rhombohedral PbTi2HfO6 (R32, No. 155)
functional: SevenNet-0 (machine-learned potential)
remark: without LO-TO splitting
highest zone-center phonon: 581 cm-1

monoclinic SnGe2SiO8 (C2/m, No. 12)
functional: rigid-ion Morse (force field)
remark: without LO-TO splitting
highest zone-center phonon: 961 cm-1